With LDA, we obtain for ScGaAl2N4 (R3m) (+1.5% biaxial strain in the (0001) plane) a volume of 11.6 Å³/atom.

Calculations on rhombohedral Al7 As3 N2 P2 (R3m) with r2SCAN (remark: without LO-TO splitting) yield a highest zone-center phonon of 708 cm-1.

With LDA, we obtain for orthorhombic Bi1 Cu1 S3 Sr1 (Cmcm) (remark: doubtful: it includes the strain energy of another functional's geometry) a formation energy of -1.02 eV/atom.

Calculations on tetragonal O8 Sc1 Ta1 Ti2 (I4̄m2) with PET-OMat-S+D3(BJ) (machine-learned potential) yield a volume of 11.9 Å³/atom.